shorted Hf0.5Zr0.5O2 FeCAP (Pca21 phase, (001) orientation) with RuAl(110) on both sides, 8 cation planes thick, ordered alloy, CsCl-type RuAl strained to fit the film, abrupt single-domain model, polarization counted from cubic fluorite, polarized from bottom to top, with one O moved from the film's outermost layer into the electrode at the top interface, one per 79 Å², neutral cell
functional: r2SCAN+rVV10
remark: not checked against measurements
Bader electron transfer ΔN (defect → bottom-electrode atoms): 0.12
Bader electron transfer ΔN (defect → top-electrode atoms): -0.49
Bader charge of the moved O: -1.42 e
depth of the moved O past the electrode's first metal plane: 0.95 Å